DFT results

crystal & system & theory & remark & O–Si bond length [Å] & d(O–S_ads) [Å] \\
\hline
low-cristobalite SiO2 (101) facet terminated by single silanols at 4.9/nm² & surface O atom (bonded to Si, and to S of the adsorbate; 1.2 Å below the adsorbate-free surface's top heavy atom) beside adsorbed atomic S, surface coverage 0.61 nm⁻² & r²SCAN+rVV10 & at best metastable, as a reacted form is lower; a bond of the surface opens & 1.63 & 1.67 \\